Simulation summary

Within hybrid DFT (HSE06), a neutral missing germanium atom (v_Ge) (site 3 of 4) in monoclinic Ge7Y4 [P21] (Y-rich limit, 44-atom supercell) (remark: doubtful: it includes the strain energy of another functional's geometry) is found to have a defect formation energy of -1.12 eV. A neutral missing zinc atom (v_Zn) in tetragonal ordered Cd0.5Zn0.5I2 [P-4m2] (supercell size: 24 atoms, reference: pure elements) was studied in MACE-MPA-0 (machine-learned potential) (remark: doubtful: it includes the strain energy of another functional's geometry), where its defect formation energy equals 2.79 eV. Within r2SCAN+SOC, a neutral missing silicon atom (v_Si) (site 8 of 8) in monoclinic CGeSi2 [Pm] (supercell size: 32 atoms, reference: pure elements) (remark: doubtful: it includes the strain energy of another functional's geometry) is found to have a defect formation energy of 1.63 eV. A neutral missing gold atom (v_Au) in tetragonal AuCo2S4 [I41/amd] (supercell size: 28 atoms, reference: pure elements) was studied in hybrid DFT (HSE06) (remark: doubtful: it includes the strain energy of another functional's geometry), where its defect formation energy equals 1.37 eV. Within DFT (r2SCAN), a neutral arsenic-on-gallium antisite defect (As_Ga) (site 2 of 3) in triclinic ordered In0.625Ga0.375As0.5Sb0.5 [P1] (supercell size: 32 atoms, reference: pure elements) is found to have a defect formation energy of 1.53 eV. Within MACE-MPA-0 (machine-learned potential), a neutral krypton interstitial (Kr_i) in hexagonal NaPZn [P63/mmc] (supercell size: 24 atoms, reference: pure elements) is found to have a defect formation energy of 1.30 eV. Within DFT-PBEsol, a neutral missing rubidium atom (v_Rb) in monoclinic Ag2Rb2Se2Te2Zr [C2] (supercell size: 36 atoms, reference: pure elements) is found to have a defect formation energy of 2.75 eV. Within MS0, a neutral arsenic-on-antimony antisite defect (As_Sb) in triclinic ordered InAs0.75Sb0.25 [P1] (supercell size: 32 atoms, reference: pure elements) (remark: doubtful: it includes the strain energy of another functional's geometry) is found to have a defect formation energy of -0.30 eV. Within DFT-PBEsol, a neutral gallium-on-phosphorus antisite defect (Ga_P) (site 1 of 6) in orthorhombic Al2Ga3InP6 [Pmm2] (supercell size: 24 atoms, reference: pure elements) is found to have a defect formation energy of 2.54 eV. Within DFT (r2SCAN), a neutral Lu-on-Ba antisite in Ba2LuIrO6 [Fm-3m] (30-atom cell, from the pure elements) (remark: doubtful) is found to have a defect formation energy of -0.17 eV. Within DFT (r2SCAN), a neutral platinum-on-manganese antisite defect (Pt_Mn) in monoclinic MnPt5 [C2/m] (Mn-rich limit, 36-atom supercell) is found to have a defect formation energy of 2.11 eV. A neutral nitrogen interstitial (N_i) in cubic PtRh3 [Pm-3m] (Pt-rich limit, 32-atom supercell) was studied in r2SCAN-L (remark: doubtful: it includes the strain energy of another functional's geometry), where its defect formation energy equals 1.66 eV.